First-principles data

K2MgSnO4 (space group Pc, No. 7)
functional: HSE06
ΔH_f: -1.88 eV atom⁻¹

alpha-aluminum orthoarsenate
functional: a fit to the RPA's screening (on r²SCAN's bands)
inverse range of the dielectric screening: 1.35 Å⁻¹

Y2AlCrO6 (space group P21/c, No. 14)
functional: r²SCAN+U
remark: the magnetic order is undecided
maximum magnetic moment on an individual atom: 2.40 μ_B
μ_0M: 0.00 T
E(lowest non-FM order) − E(FM): 0.0 meV per magnetic atom

NbVB3 (space group Cmcm, No. 63)
functional: r²SCAN
magnetic moment: 0.00 μB per atom

Li2VF6 (space group P42/mnm, No. 136)
functional: r²SCAN+rVV10
remark: the magnetic order is undecided
maximum magnetic moment on an individual atom: 0.77 μ_B
μ_0M: 0.13 T
E(lowest non-FM order) − E(FM): 0.0 meV per magnetic atom

copper(I) hexafluoroarsenate (CuAsF6) (space group C2/m, No. 12), (1 0 -2) slab
functional: r²SCAN
E_surf: 0.06 J m-2

Y2ScO3(OH)Se (space group R-3m)
functional: r²SCAN+rVV10
magnetic moment: 0.00 μB per atom

Ge3Nb3O14 (space group P-1, No. 2)
functional: r²SCAN
maximum magnetic moment on an individual atom: 0.71 μ_B
μ_0M: 0.00 T
E(lowest non-FM order) − E(FM): -2 meV per magnetic atom

tetragonal Ba2YCu3O6
functional: r²SCAN
maximum magnetic moment on an individual atom: 0.50 μ_B
μ_0M: 0.00 T
E(lowest non-FM order) − E(FM): -62 meV per magnetic atom
measured: ordered moment = 0.65 μB (for Cu, planar Cu(2) site, low temperature, neutron diffraction)

BeZnGe2As4 (space group P-42c), (110) surface
functional: r²SCAN
E_surf: 0.78 J m-2

Tb6Zr6N11 (space group P-31m, No. 162)
functional: r²SCAN
bulk modulus B_0: 193 GPa

Mg3Co3(AsO4)4 (space group P21/c, No. 14), (1 0 0) slab
functional: r²SCAN+U
ΔE_H* (anion site): 0.22 eV

Ba2Nb2O5N (space group Pmma)
functional: r²SCAN
surface energy of the most stable facet and termination: 0.67 J m-2
work function of the most stable termination of the lowest-energy surface: 1.09 eV

RaWS4 (space group P4/nbm, No. 125)
functional: DD-RSH-CAM with spin-orbit coupling
calculated bandgap energy: 2.93 eV

hafnium digermanide (HfGe2) (space group Pmmn, No. 59), (0 0 1) slab
functional: r²SCAN
WF: 5.16 eV

TaS2Cl2 (space group P-1, No. 2), H interstitial defect (H_{i})
functional: the study of a defect (r²SCAN+rVV10, against HSE06's band edges)
defect formation energy E_f (E_F at midgap, most favorable chemical potentials): 1.19 eV